1. cubic Cu (Fm-3m), Al-F complex formed by replacing two Cu atoms with one Al and one F, 108-site supercell, pair separation 1.80 Å, lattice-site separation 2.53 Å, 4 common host neighbors: r2SCAN closest F-Cu contact 2.37 Å, displacement of F from the ideal lattice site 0.76 Å